{"compound": "calcium- and tin-codoped wurtzite GaN, with 16.7% and 16.7% of cation sites occupied, respectively", "system": "zero stress, single Ga32Ca8Sn8N48 SQS, homogeneous polarization switching via the nonpolar h-BN-like phase", "method": "r²SCAN+rVV10", "remark": "not checked against measurements", "switching barrier [meV per formula unit]": 316.0, "energy of the reversed state relative to the start, with the dopants left in place [meV per formula unit]": -2.7, "spontaneous polarization (half the charge switched along c) [μC/cm²]": 119.7}